DFT results

When the (010) surface of Pt2GeSi in Pmc21 (18.3 Å film) is calculated with PET-OMat-S (machine-learned potential), the surface energy per unit area is 1.49 J/m2.
When the (001) surface of rutile HfO2 in P42/mnm (11.2 Å film) is calculated with RPBE (remark: doubtful: it includes the strain energy of another functional's geometry), the surface energy per unit area is 1.74 J/m2.
When SnS(010) surface in Pnma, No. 62 (4.0 Å thick film) is calculated with MS2 (remark: doubtful: it includes the strain energy of another functional's geometry), the surface energy per unit area is 0.30 J/m2.
When Ba2CaMoO6(110) surface in Fm-3m, No. 225 (6.0 Å thick film) is calculated with vdW-DF (remark: doubtful: it includes the strain energy of another functional's geometry), the surface energy per unit area is 1.06 J/m2.
When TiNb3C2N2(11-20) surface in P-6m2, No. 187 (4.6 Å thick film) is calculated with PET-OMat-S (machine-learned potential), the surface energy per unit area is 2.59 J/m2.
When the (110) surface of rock-salt BaSe in Fm-3m (13.9 Å film) is calculated with DFT (PBEsol), the surface energy per unit area is 0.66 J/m2.
When ordered ZnSe0.8Te0.2(100) surface in I-4m2, No. 119 (6.2 Å thick film) is calculated with MACE-MPA-0 (machine-learned potential), the surface energy per unit area is 0.30 J/m2.
When rock-salt ScS(110) surface in Fm-3m, No. 225 (9.1 Å thick film) is calculated with optB86b-vdW (remark: doubtful: it includes the strain energy of another functional's geometry), the surface energy per unit area is 1.29 J/m2.
We ran PET-OMat-S (machine-learned potential) on AgInSn(010) surface in Cm, No. 8 (6.4 Å thick film) and found that its surface energy per unit area is 0.42 J/m2.
When NaNO2(110) surface in Imm2, No. 44 (12.1 Å thick film) is calculated with revTPSS (remark: doubtful: it includes the strain energy of another functional's geometry), the surface energy per unit area is 0.08 J/m2.
When Cu2Al3(101) surface in I4/mmm, No. 139 (10.9 Å thick film) is calculated with DFT-LDA (remark: doubtful: it includes the strain energy of another functional's geometry), the surface energy per unit area is 1.40 J/m2.
We ran DFT-LDA on the (001) surface of alpha-cristobalite SiO2 in P41212 (5.2 Å film) and found that its surface energy per unit area is 2.28 J/m2. Experiment gives SiO2 (amorphous) a mean surface energy of 0.26 J/m² (296 K, total surface energy, anhydrous, heat of solution).
We ran PET-OMAD-S (machine-learned potential) on HfTiMo2Si4(100) surface in C2/m, No. 12 (6.3 Å thick film) and found that its surface energy per unit area is 2.46 J/m2.
We ran vdW-DF-C09 on LaYO3(001) surface in C2/m, No. 12 (11.4 Å thick film) (remark: doubtful: it includes the strain energy of another functional's geometry) and found that its surface energy per unit area is 1.07 J/m2.
When Cu3Sn(0001) surface in P6_3/mmc, No. 194 (6.5 Å thick film) is calculated with r2SCAN+D3(BJ) (remark: doubtful: it includes the strain energy of another functional's geometry), the surface energy per unit area is 1.51 J/m2.
We ran DFT (PBE) on Ba2CuO3(001) surface in Immm, No. 71 (6.5 Å thick film) and found that its surface energy per unit area is 0.47 J/m2.